According to GGA-PBE, tetragonal O2 Zr1 (P4₂/nmc) (-3.6% biaxial strain parallel to (001)) has a strain normal to the (001) plane of 1.946 %.
According to GGA-PBE, tetragonal Pd1 Pt1 V6 (P4/mmm) (-1% biaxial strain parallel to (001)) has a strain normal to the (001) plane of 1.514 %.
According to GGA-PBE, tetragonal Al2 Bi1 La1 O6 (I4̄2m) (+0.75% biaxial strain parallel to (001)) has a strain normal to the (001) plane of -0.633 %.
According to GGA-PBEsol, tetragonal Ba1 O6 Sr1 Ti2 (P4mm) (+1.5% biaxial strain parallel to (001)) has a strain normal to the (001) plane of -1.412 %.
According to GGA-PBEsol, AuCu3Sn4 (C2/m) (-1.5% biaxial strain in the (001) plane) (remark: doubtful) has a strain normal to the (001) plane of 1.342 %.
At the GGA-PBEsol level, tetragonal Si3 Sr5 (I4/mcm) (+0.5% biaxial strain parallel to (001)) shows a strain normal to the (001) plane of -0.434 %.
According to GGA-PBEsol, umangite (Cu₃Se₂) (+2.25% biaxial strain parallel to (001)) has a strain normal to the (001) plane of -2.739 %.
At the GGA-PBEsol level, tetragonal Ga8 Gd1 Ru4 (I4/mmm) (+1.5% biaxial strain parallel to (001)) shows a strain normal to the (001) plane of -1.645 %.
At the GGA-PBE level, tetragonal As1 Bi1 Ca1 Mn1 (I4/mmm) (+4.5% biaxial strain parallel to (001)) shows a strain normal to the (001) plane of -3.115 %.
According to GGA-PBE, tetragonal Cs1 Cu2 Hf2 N4 Rb1 (I4̄2m) (+1.5% biaxial strain parallel to (001)) has a strain normal to the (001) plane of -0.629 %.
At the LDA level, t-HfO₂ (+1.5% biaxial strain parallel to (001)) shows a strain normal to the (001) plane of -0.591 %.
According to r²SCAN, RbCu4Te3 (P4/mmm) (+4.5% biaxial strain in the (001) plane) has a strain normal to the (001) plane of -6.137 %.
At the r²SCAN level, tetragonal Co3 Fe1 Mn1 Ni3 (P4̄m2) (-1% biaxial strain parallel to (001)) shows a strain normal to the (001) plane of 1.111 %.
According to r²SCAN, Hf4ZrN5 (I4/m) (-1.6% biaxial strain in the (001) plane) has a strain normal to the (001) plane of 0.623 %.
According to GGA-PBE, rutile (TiO₂) (-1.5% biaxial strain parallel to (001)) has a strain normal to the (001) plane of 1.011 %.
At the LDA level, tetragonal N2 Ta1 Ti1 (P4/mmm) (+0.8% biaxial strain parallel to (001)) shows a strain normal to the (001) plane of -0.243 %.